Computed values

formula, space group, method, formation energy from the elements [eV per atom]
K2Mn3V2O9, No. 164, r2SCAN+U, -2.20
K2LiNiH6, No. 225, PBE, -0.17
Mg(HF)2(BF4)2, No. 14, r2SCAN+rVV10, -2.88
CaSm4Ni2B6, No. 166, r2SCAN, -0.45